PtZr$_2$Si$_2$Ge (Pmn2$_1$) was studied in HSEsol, where its computed energy band gap equals 0.00 eV.